Simulation summary

Crystal  System  Theory  Remark  Result
bare θ-TaN(0001), ending in Ta  surface Ta atom (bonded to 3 N, and to Mo and Cl of the adsorbate; level with the adsorbate-free surface's top heavy atom) beside reacted MoO2Cl2 (split into ClMo (on Ta), 2 × O (on Ta) and Cl (on Ta)), coverage 1.12 per nm²  r2SCAN ΔSCF on r2SCAN+rVV10 geometries  its lab check passed, but had no case like this; the surface is metastable, as it has a lower form; its calibration, in a metal, may not carry over; other products may be lower  core-level Ta 4f7/2 binding energy (from the Fermi level, calibrated to one measured line) 22.50 eV
bare Ta(110)  surface Ta atom (bonded to 2 H and 10 Ta; level with the adsorbate-free surface's top heavy atom; one of 2 alike) beside reacted SiH3(NiPr2) (split into C6H14NSi (on Ta) and 3 × H (on Ta)), coverage 0.81 per nm²  r2SCAN ΔSCF on r2SCAN+rVV10 geometries  its lab check passed, but had no case like this; other products may be lower  core-level Ta 4f7/2 binding energy (from the Fermi level, calibrated to one measured line) 22.06 eV; core-level Ta 4f7/2 binding-energy shift (relative to the substrate's own line) 0.49 eV; initial-state part of the Ta 4f7/2 shift (relative to the substrate's own line) 0.56 eV; final-state (screening) part of the Ta 4f7/2 shift (relative to the substrate's own line) -0.07 eV